Simulation summary

Calculations on a free-standing (0001) slab, 3.98 nm thick, of MoP (P-6m2) (25 atomic layers, both faces Mo-terminated) with PBEsol on rescaled r²SCAN geometries (remark: this method missed its lab check on elements' work functions) yield a work function Φ of 4.17 eV.

Calculations on an O atom (bonded to 3 Ga at 1.80 to 1.97 Å) in melt-quenched amorphous InGaZnO4 (quench rate 3 K/ps) (defect-free, quenched sample 1) with r²SCAN with semicore states (remark: such values missed their lab check; a learned potential made the glass) yield a ¹⁷O quadrupole coupling C_Q (eQV_zz/h) of 4.90 MHz.

With DFT-HSE06, we obtain for a nitrogen-on-gallium antisite defect (N_{Ga}) in GaN (charge +3, spin 1/2, about Cs symmetry, nucleus: Ga with 4 N at 1.93 to 1.95 Å, 1.95 Å from the atom with the most spin) (remark: the isotropic part lacks core polarization) a ⁶⁹Ga principal hyperfine coupling constant (smallest in magnitude) of -88.0 MHz, a ⁶⁹Ga A-tensor eigenvalue of intermediate magnitude of -96.6 MHz and a largest-magnitude principal value of the ⁶⁹Ga hyperfine tensor of -101 MHz.

With r²SCAN+rVV10, we obtain for the etch step (*N)3Si(NH2) + HF(g) + HF(g) → (*N)2SiF(NH2) + *NH + HF(g) (HF breaking the Si-N back bond, with a second HF as the proton's relay) on amorphous Si3N4 with 4.3 NH2 and 4.3 NH per nm² (at a site where one Si atom starts bonded to N at 1.73, N at 1.73, N at 1.79, N at 1.79 Å, 1.16 nm² cell) (remark: not checked against measurements; its edge-sharing tetrahedra may be unusually reactive; one patch of a glass that a learned potential made; one site of one small amorphous model; the surface is metastable, as it has a lower form) an energy of the separated products relative to the separated reactants of -2.02 eV, a ΔE from separated reactants to adsorbed products, prior to desorption of -2.85 eV and an E_des(product) of 0.83 eV.

With r²SCAN-D4/SMD//B3LYP-D4 with no outer waters, we obtain for the aqueous equilibrium [Fe(CN)5(H2O)]²⁻ + CN⁻ ⇌ [Fe(CN)6]³⁻ + H2O (ligand, in any protonation state: cyanide) (remark: the same calculation in ωB97M-V/SMD missed its lab check; the method's mean absolute error on like measurements is 8.8 log units; a species' energy may be somewhat high, as it was relaxed in another filling of its open shell) a common logarithm of the equilibrium binding constant at 25 °C of 14.3.

Calculations on (benzene)(1,3-cyclohexadiene)ruthenium adsorbed on a full inhibitor layer of bis(dimethylamino)dimethylsilane (bound by SiMe2(NMe2)2 → SiC4H12N* + C2H6N*; 1.1 per nm²) on TiN (100), bare (1.78 nm² cell) with transition-state theory on optB88-vdW//r²SCAN+rVV10 (remark: not checked against measurements; its electronic state is in doubt; with estimated vibrations) yield a molecular desorption activation energy from the local Arrhenius slope at 250 °C of 0.77 eV, a log10[k_des,mol (s⁻¹)] at 150 °C of 8.7, a log10[k_des,mol (s⁻¹)] at 250 °C of 10.5 and a log10[k_des,mol (s⁻¹)] at 350 °C of 11.7.

With RPBE on rescaled rev-vdW-DF2 geometries, we obtain for a single N_Si defect 5.1 Å beneath the Si-terminated PtSi(011) surface (axes b < a < c, N relaxes off the site) (remark: the same calculation in rev-vdW-DF2 missed its lab check on pure metals; a whole plane shifted sideways, so it may depend on the slab's size) a substitutional impurity formation energy (μ_N set by gaseous NH3 minus 3/2 H2, μ_Si by bulk solid Si) of 3.57 eV.

Calculations on a Cl atom (bonded to Ti, and to Ir of the surface; one of 3 alike) of intact adsorbed TiCl4 on bare (111)-oriented iridium surface (coverage 0.98 per nm²) with r²SCAN on r²SCAN+rVV10 geometries yield a net Bader charge of the chlorine atom in the ground state of -0.48 e, a Bader charge on core-ionised Cl, counting the hole's positive charge of 0.00 e, a Bader electrons gained by the adsorbate upon core-hole creation (overestimates the charge transfer) of 0.63 and a full span of initial-state Cl 2p3/2 XPS shifts within the set of like atoms (highest − lowest) of 0.15 eV.

With r²SCAN+rVV10, we obtain for Cu a relaxed volume difference with respect to the rev-vdW-DF2 value of -3.9 %.

Calculations on CHCHCHC adsorbate on Ru/Si-terminated RuSi(110) in the CsCl structure with rev-vdW-DF2 yield a smallest bond length between C of the adsorbate and Si of the surface of 1.82 Å, a smallest bond length between C of the adsorbate and Ru of the surface of 2.09 Å, a max. C-C bond length (adsorbate) of 1.45 Å and a r(C–H) within the adsorbate of 1.10 Å.

Calculations on the reaction Mo(PhEt)2* + O* → Mo(cyclo[C(CHCH3)CHCHCHCHCH])(PhEt)* + OH* on Mo(321) (PhEt: ethylbenzene) with optB88-vdW//rev-vdW-DF2 (remark: this method puts whole depositions too far uphill; close to its periodic image, so may depend on the cell's size) yield a reaction energy with each species adsorbed separately of 0.10 eV.

With r²SCAN+rVV10, we obtain for one CH4 molecule in densified glassy SiO2 (at one cell's bottleneck, in a ring of 7 Si and 7 O atoms, centred 1.84 Å from the nearest atom of the undisturbed glass, closest contact H to O 1.82 Å, at the transition state) (remark: the glass is a bond-switching model) a 7th highest harmonic normal-mode frequency of the gas species with the glass network fixed of 1390 cm-1, a 8th highest harmonic normal-mode frequency of the gas species with the glass network fixed of 1380 cm-1, a 9th highest harmonic normal-mode frequency of the gas species with the glass network fixed of 1340 cm-1, a 10th highest harmonic normal-mode frequency of the gas species with the glass network fixed of 560 cm-1, a 11th highest harmonic normal-mode frequency of the gas species with the glass network fixed of 520 cm-1 and a 12th highest harmonic normal-mode frequency of the gas species with the glass network fixed of 420 cm-1.